We ran GGA-PBEsol on Sc2Zn2AsSbO2 in No. 99 and found that its bulk modulus is 80 GPa.

When inverse Heusler Co2NiGa is calculated with HSEsol (remark: doubtful: the cell is unstable against strain in DFT), the bulk modulus is 209 GPa.

When the Ba-Ni-Zn compound BaNiZn in No. 187 is calculated with GGA-PBEsol, the bulk modulus is 48 GPa.

When BaAg2Al3 in P6/mmm is calculated with PET-OMat-S (machine-learned potential), the bulk modulus is 62 GPa.